First-principles data

With GW (G0W0@r²SCAN), we obtain for Y2SeO6 (I-42m) (on the lattice of Y2SO6) a calculated E_g of 6.68 eV.

With r²SCAN+rVV10, we obtain for Ca2Zn3S3Te2 (R3m, rhombohedral) a calculated E_g of 1.04 eV.

With PBE0-1/3, we obtain for C2N2Te (Cmce, orthorhombic) (at a pressure of 1.5 GPa) a calculated min. direct gap of 5.513 eV.

Calculations on NaLi2IrH6 (P-3m1, trigonal) with LDA (remark: without LO-TO splitting) yield a highest-frequency Γ mode without LO–TO splitting of 2104 cm-1.

Calculations on MgSc2Ge2 (P4/mbm, tetragonal) with LDA (remark: doubtful: it includes the strain energy of another functional's geometry) yield a ΔE_f of -0.77 eV/atom.

With HSE06, we obtain for CeNiCd (P-62m, hexagonal) a mean atomic volume of 20.1 Å³ per atom.

With GGA-PBEsol, we obtain for B5AlN4P2 (R3, rhombohedral) ((0001) biaxial strain, ε = +1%) a mean atomic volume of 8.6 Å³ per atom.

Calculations on In3Al2P3Sb2 (Imm2, orthorhombic) ([100] axis strained uniaxially by +1%) with mTASK yield a calculated E_g of 1.54 eV.

Calculations on Ti4InPbN2 (P-6m2) with r²SCAN yield a ΔE_f of -1.13 eV/atom.

Calculations on InSnO3 (P-31m, trigonal) ((0001) biaxial strain, ε = -1.6%) with HSE12 yield an energy at which optical absorption first reaches 10 per micrometre of 4.029 eV, a reflectivity at 589 nm of 10.52 %, a refractive index n (λ = 589 nm) of 1.960, a k (589 nm) of 0.000, a refractive index n (λ = 193 nm) of 1.994 and a k (193 nm) of 1.037.

Calculations on BeAs2 (C2/c, monoclinic) (at a pressure of 16 GPa) with revTPSS (remark: doubtful: the gap is so narrow that the bands may be inverted) yield an electron effective mass m* of 0.35 m₀.

With rev-vdW-DF2, we obtain for MoReS4 (P21/m, monoclinic) (at a pressure of 8 GPa) a density of electronic states g(E) within roughly 0.4 eV on either side of the Fermi level of 0.295 states/eV per atom.